crystal  symmetry  method  result
Au6Cu5Sc  No. 65  r²SCAN  Sc 3d PDOS per atom integrated over occupied states 1.9; centroid of the occupied Sc 3d PDOS (EF = 0) -3.24 eV; Cu 3d PDOS per atom integrated over occupied states 9.8; centroid of the occupied Cu 3d PDOS (EF = 0) -2.58 eV; Au 5d PDOS per atom integrated over occupied states 9.7; centroid of the occupied Au 5d PDOS (EF = 0) -5.01 eV
Mo3Lu2O12  No. 113  r²SCAN  Lu 5d PDOS per atom integrated over occupied states 1.1; centre of gravity of the occupied Lu 5d states with respect to the top of the valence band -2.88 eV; Lu 4f PDOS per atom integrated over occupied states 14; centre of gravity of the occupied Lu 4f states with respect to the top of the valence band -1.58 eV; Mo 4d PDOS per atom integrated over occupied states 3.4; centre of gravity of the occupied Mo 4d states with respect to the top of the valence band -3.68 eV
Sn4Pd15Zr  No. 123  r²SCAN  Sn 5p PDOS per atom integrated over occupied states 2.4; centroid of the occupied Sn 5p PDOS (EF = 0) -4.41 eV
InSr2O3Br  No. 129  r²SCAN+rVV10  Br 4p PDOS per atom integrated over occupied states 5.7; centre of gravity of the occupied Br 4p states with respect to the top of the valence band -2.36 eV
GdSbO2Br2  P4mm  r²SCAN+rVV10  Gd 5d PDOS per atom integrated over occupied states 1.3; centre of gravity of the occupied Gd 5d states with respect to the top of the valence band -3.74 eV; Gd 4f PDOS per atom integrated over occupied states 7.1; centre of gravity of the occupied Gd 4f states with respect to the top of the valence band -4.06 eV; Sb 5s PDOS per atom integrated over occupied states 1.8; centre of gravity of the occupied Sb 5s states with respect to the top of the valence band -6.64 eV
RuMnBi2O8  No. 65  r²SCAN+U  Ru 4d PDOS per atom integrated over occupied states 5.8; centroid of the occupied Ru 4d PDOS (EF = 0) -3.85 eV; O 2p PDOS per atom integrated over occupied states 4.9; centroid of the occupied O 2p PDOS (EF = 0) -4.01 eV
BaCaZn2Si2  P-3m1  r²SCAN  Ba 5p PDOS per atom integrated over occupied states 6.0; centroid of the occupied Ba 5p PDOS (EF = 0) -13.79 eV; Zn 3d PDOS per atom integrated over occupied states 10; centroid of the occupied Zn 3d PDOS (EF = 0) -7.56 eV; Si 3p PDOS per atom integrated over occupied states 4.2; centroid of the occupied Si 3p PDOS (EF = 0) -2.05 eV
Zn4Sr  No. 139  r²SCAN  Zn 3d PDOS per atom integrated over occupied states 10; centroid of the occupied Zn 3d PDOS (EF = 0) -7.36 eV